Simulation summary

r2SCAN+rVV10 predicts that amorphous Zn65In14Ge13Si8 oxide (remark: a learned potential made the glass) has a mass density (ρ) of 5.376 g/cm³, a tensile modulus of 94.630 GPa, an average coordination number of the cations of 4.419, a mean bond length ⟨d⟩ of 1.963 Å and an energy of formation from the elements of -1.786 eV/atom. r2SCAN+rVV10 gives Al0.78Y0.22O1.5 glass (remark: a learned potential made the glass) a mass density (ρ) of 3.61 g/cm³. r2SCAN+rVV10 predicts that Ge35Te33Sb32 glass (remark: a learned potential made the glass) has a mass density (ρ) of 5.733 g/cm³, a tensile modulus of 31.761 GPa, a mean number of nearest neighbours of 3.123, a mean bond length ⟨d⟩ of 2.733 Å and an energy of formation from the elements of 0.092 eV/atom. DFT (r2SCAN) predicts that amorphous Ni75P25 (remark: a learned potential made the glass) has a mass density (ρ) of 7.94 g/cm³.